Calculated properties

Au3Pt (R-3m, #166)
functional: r2SCAN meta-GGA
optical dielectric constant (real part, 633 nm): -9.4
imaginary part of the dielectric function at 633 nm: 14

InHf3B (Pm-3m, #221)
functional: r2SCAN meta-GGA
optical dielectric constant (real part, 633 nm): 16
imaginary part of the dielectric function at 633 nm: 18

Ga3IrY (Pm-3m, #221)
functional: r2SCAN meta-GGA
optical dielectric constant (real part, 633 nm): 7.3
imaginary part of the dielectric function at 633 nm: 20

ScVB4 (P6/mmm)
functional: r2SCAN meta-GGA
optical dielectric constant (real part, 633 nm): -0.42
imaginary part of the dielectric function at 633 nm: 25